Computed values

Ag₂Te₂S (space group C2/m) / DFT (PBEsol) / separation of the closest pair of atoms 2.454 angstrom